First-principles data

With r2SCAN+U, we obtain for cubic K2ScPuO6 in Fm-3m, #225 a calculated Eg^dir of 1.99 eV and a calculated Eg (with SOC) of 1.66 eV.
With r2SCAN+rVV10, we obtain for Cs2ZnVS4 in Fddd a calculated Eg^dir of 0.58 eV.
Calculations on Gd2H2IBr3 in P3m1 with r2SCAN+rVV10 yield a calculated Eg^dir of 2.86 eV and a calculated Eg (with SOC) of 2.35 eV.
Calculations on orthorhombic MgMnO(AsO4) in P212121, #19 with hybrid DFT (HSE06) yield a calculated Eg^dir of 2.98 eV.
With hybrid DFT (HSE06), we obtain for Rb2AuGaH6 in Cm a calculated Eg^dir of 4.88 eV, a calculated Eg (with SOC) of 4.69 eV and a calculated Eg^dir (with SOC) of 4.73 eV.
With DFT (r2SCAN), we obtain for tetragonal FrInO2 in I-42d, #122 a calculated Eg^dir of 2.23 eV, a calculated Eg (with SOC) of 2.22 eV and a calculated Eg^dir (with SOC) of 2.22 eV.
Calculations on monoclinic SrLaAlS4 in P21/m, #11 with hybrid DFT (HSE06) yield a calculated Eg^dir of 2.92 eV and a calculated Eg (with SOC) of 2.63 eV.
With hybrid DFT (HSE06), we obtain for monoclinic CaLa3Mn4O10 in Pc, #7 a calculated Eg^dir of 2.01 eV.
Calculations on triclinic C19H17NO2 in P-1, #2 with hybrid DFT (HSE06) yield a calculated Eg^dir of 4.61 eV and a calculated Eg (with SOC) of 4.61 eV.
Calculations on LaAcH6 in R-3m with DFT (r2SCAN) yield a calculated Eg^dir of 0.53 eV and a calculated Eg (with SOC) of 0.47 eV.
Calculations on Sr2EuReO6 in P21/c with hybrid DFT (HSE06) yield a calculated Eg^dir of 0.63 eV.
Calculations on orthorhombic ordered AgGe0.5Si0.5S2 in Pmn21, #31 with hybrid DFT (HSE06) yield a calculated Eg^dir of 2.86 eV and a calculated Eg (with SOC) of 2.50 eV.